crystal & symmetry & case & theory & remark & result & observed \\
\hline
ReMn$_{2}$Cu$_{3}$Al$_{6}$ & C2/m & +4.5% uniaxial strain parallel to [001] & LDA & - & net magnetic moment 0.4 μB/atom & - \\
SrZn$_{2}$As$_{2}$ & P$\bar{3}$m1 & - & LDA & - & volume 21 Å³/atom & - \\
Ag$_{3}$SnP$_{7}$ & P2$_{1}$/m & (001) in-plane biaxial strain of +1% & r²SCAN & - & hole mass (harmonic mean over directions) 0.592 m_e; energy relative to the unstrained cell 1.886 meV/atom; mean in-plane stress, positive in tension 1.529 GPa & - \\
fluorite-type CoSi2 & Fm-3m & - & MACE-MPA-0 (machine-learned potential) & - & shear modulus (Hill average) 72.92 GPa; Young's modulus (Hill average) 194.3 GPa; elastic constant C11 240.9 GPa; elastic constant C12 169.9 GPa; elastic constant C44 117.6 GPa & Young's modulus = 160 GPa, C11 = 225 GPa (single crystal, 298 K, ultrasonic), C12 = 138 GPa (single crystal, 298 K, ultrasonic), C44 = 84 GPa (single crystal, 298 K, ultrasonic) \\
NaAgClBr & R3m & (0001) in-plane biaxial strain of +0.75% & HSE06@PBE & - & calculated band gap 3.6 eV & - \\
Nb$_{3}$WC$_{2}$ & Cm & -1% uniaxial strain parallel to [001] & r²SCAN & - & calculated band gap 0.0 eV & - \\
Co$_{3}$Pt$_{2}$Cu$_{3}$ & P4mm & - & EAM (force field) & - & bulk modulus 174 GPa & - \\
Cd$_{3}$SeTe$_{2}$ & P3m1 & +1% uniaxial strain parallel to [1$\bar{1}$00] & PBE0@PBE & - & calculated smallest direct gap 1.571 eV & - \\
InGaP$_{2}$ & P3m1 & +3% strain along [11$\bar{2}$0], no Poisson relaxation & PET-OMat-S (machine-learned potential) & - & energy relative to the unstrained cell 7.236 meV/atom; uniaxial stress, positive in tension 3.185 GPa & - \\
TiVSi$_{2}$ & Cmmm & - & rVV10 & doubtful: it includes the strain energy of another functional's geometry & formation energy -0.3 eV/atom & - \\
YRh3C & Pm-3m & - & r²SCAN & - & volume 14 Å³/atom & - \\
WTi3Si3Ge & Pm & +1.2% biaxial strain in the (001) plane & RPBE+SOC & - & density of states within about 0.2 eV of the Fermi level 0.571 states/eV per atom & - \\
Pb3Au2O5F2 & I4/mmm & - & SevenNet-l3i5 (machine-learned potential) & doubtful: it relaxed to a cell whose proportions differ from the given one's by over 8% & volume 16 Å³/atom & - \\
CsKTe & F$\bar{4}$3m & - & r²SCAN+D4 & - & bulk modulus 13 GPa & - \\
LiGa$_{3}$ & Pm$\bar{3}$m & at the lattice parameters of LiAl$_{3}$ & r²SCAN+D3(BJ)-ATM & doubtful & mean Fermi velocity 13.95 10⁵ m/s & - \\
PbSnS$_{2}$ & - & 2D sheet, +0.75% in-plane biaxial strain & PBE & doubtful & electron affinity 3.3 eV & - \\
HfSn3O6 & P4/mmm & - & LDA & - & volume 13 Å³/atom & - \\
Pb$_{2}$FeNbO$_{6}$ & P4/mmm & - & PBE+U & - & density of states within about 0.2 eV of the Fermi level 0.029 states/eV per atom; spin polarisation near the Fermi level 53.49 %; largest spin moment on one atom 4.162 μB & PbFe0.5Nb0.5O3 (alloy, rhombohedral perovskite, R3): ordered moment = 2.55 μB (polycrystal, for Fe, 4.2 K, neutron diffraction) \\
S1 Se1 Te2 W2 & P3m1, No. 156 & - & rev-vdW-DF2 & - & formation energy -0.3 eV/atom & - \\
Ti2NbCo8Cu & Pmm2 & +2% biaxial strain in the (001) plane, other dimensions held & r²SCAN & - & mean distance to the nearest neighbour 2.441 Å; shortest distance from Co to its first shell of neighbours 2.322 Å; longest distance from Co to its first shell of neighbours 2.774 Å & - \\
TiSiO$_{4}$ (titanium orthosilicate) & P$\bar{3}$m1 & at 4 GPa & r²SCAN & - & lattice constant a 5.352 Å; lattice constant c 9.449 Å; density 1.983 g/cm³; mean distance to the nearest neighbour 1.671 Å; shortest distance from Ti to its first shell of neighbours 1.755 Å; longest distance from Ti to its first shell of neighbours 1.804 Å & - \\
Pt$_{3}$NiGeSi$_{3}$ & Pm & at 8 GPa & PBEsol & - & longest distance from Pt to its first shell of neighbours 2.872 Å; change in volume -3.894 % & - \\
Ba$_{2}$BiSbS$_{6}$ & C2/m & - & PBE & - & lattice constant a 12.49 Å; lattice constant b 7.199 Å; lattice constant c 7.445 Å; density 4.786 g/cm³; mean distance to the nearest neighbour 2.688 Å; β of the conventional cell 124.2 ° & - \\
BaSrMn2O6 & P63/mmc & - & CHGNet 0.3.0 (machine-learned potential) & not the ground state & volume 13 Å³/atom & - \\